PET-OMat-S+D3(BJ) (machine-learned potential) run on ordered CdSe0.8Te0.2 (I-4m2, no. 119) finished: bulk modulus = 48 GPa
MACE-MPA-0 (machine-learned potential) run on Fe2CoPt3Ni2 (Pmm2, no. 25) finished: bulk modulus = 221 GPa
PBEsol+D3(BJ) run on 2H-indium arsenide finished: bulk modulus = 60 GPa; vs expt.: InAs (zincblende, F-43m): bulk modulus 60 GPa
MACE-MPA-0 (machine-learned potential) run on ordered Sn0.5Ge0.5 (F-43m, no. 216) finished: bulk modulus = 52 GPa
MACE-MPA-0 (machine-learned potential) run on MgB2Si2 (Pnnm, no. 58) finished: bulk modulus = 115 GPa
SevenNet-0 (machine-learned potential) run on Cd2AsBr (P3m1, no. 156) finished: bulk modulus = 14 GPa
PET-OMat-S (machine-learned potential) run on ordered Sc0.6Al0.4N (Immm, no. 71) finished: bulk modulus = 210 GPa
PET-MAD-S 1.6 (machine-learned potential) run on WSiC2 (R3m) finished: bulk modulus = 237 GPa
PET-OMat-S (machine-learned potential) run on ordered Sc0.5In0.25Al0.25N (C2/m, no. 12) finished: bulk modulus = 193 GPa
PBE+D3(BJ) run on ordered ZnCl1.5Br0.5 (P3m1, no. 156) finished: bulk modulus = 24 GPa
PET-OMAD-S (machine-learned potential) run on ordered AlP0.5As0.5 (Ima2, no. 46) finished: bulk modulus = 76 GPa
PET-OMat-S (machine-learned potential) run on Sc2NiFeO6 (R3, no. 146) finished: bulk modulus = 152 GPa
EAM (force field) run on hcp silver (P63/mmc, no. 194) finished: bulk modulus = 105 GPa; vs expt.: Ag (Fm-3m): bulk modulus 101 GPa
DFT (PBEsol) run on half-Heusler TaFeSb (F-43m) finished: bulk modulus = 193 GPa
r2SCAN meta-GGA run on half-Heusler LuNiBi finished: bulk modulus = 94 GPa
SevenNet-0 (machine-learned potential) run on La2FeAlO6 (P4/mmm, no. 123) finished: bulk modulus = 177 GPa
PET-OMat-S (machine-learned potential) run on Ru5Co3Al8 (Pmmm, no. 47) finished: bulk modulus = 184 GPa
SevenNet-0 (machine-learned potential) run on ordered Hf0.75Zr0.25N (Cmmm, no. 65) finished: bulk modulus = 275 GPa
Stillinger-Weber (force field) run on CdZn2Te3 (P3m1, no. 156) finished: bulk modulus = 50 GPa
PET-OMat-S (machine-learned potential) run on Co3Au3O8 (R32, no. 155) finished: bulk modulus = 115 GPa
DFT (PBE) run on CsNaI2 (P-3m1) finished: bulk modulus = 11 GPa
r2SCAN meta-GGA run on Rh (Fm-3m) finished: bulk modulus = 285 GPa; vs expt.: bulk modulus 271 GPa (fcc)
PET-OMat-S (machine-learned potential) run on ordered ZnSe0.5Te0.5 (P3m1, no. 156) finished: bulk modulus = 47 GPa
PET-MAD-S 1.6+D3(BJ) (machine-learned potential) run on TaMo2ReS8 (Pmm2, no. 25) finished: bulk modulus = 58 GPa
PET-MAD-S 1.6 (machine-learned potential) run on Li2AgHF2 (P-3m1) finished: bulk modulus = 57 GPa
MACE-MPA-0 (machine-learned potential) run on ordered Ga0.5Al0.5Sb (F-43m, no. 216) finished: bulk modulus = 52 GPa
DFT (PBEsol) run on lutetium niobate (P2/c, no. 13) finished: bulk modulus = 164 GPa
PET-OMAD-S (machine-learned potential) run on InAl2P3 (P3m1, no. 156) finished: bulk modulus = 76 GPa
PET-OMat-S (machine-learned potential) run on ZrMo3Si4 (Pmm2, no. 25) (remark: doubtful: it relaxed to a cell whose proportions differ from the given one's by over 8%) finished: bulk modulus = 167 GPa
DFT (PBEsol) run on Au3Al (Pm-3m) finished: bulk modulus = 161 GPa
SevenNet-l3i5 (machine-learned potential) run on Ba2TiNbO6 (P4/mmm, no. 123) finished: bulk modulus = 156 GPa
PET-OMat-S (machine-learned potential) run on Ni3Cu3Al2 (Pmm2) finished: bulk modulus = 159 GPa